monoclinic Al2AsGaN2 in P21 by PET-OMat-S (machine-learned potential) => volume 14 Å³/atom
monoclinic ordered Si0.375Ge0.625 in Pm, -1% equibiaxial strain in (010) by GFN1-xTB (tight binding) => volume 23 Å³/atom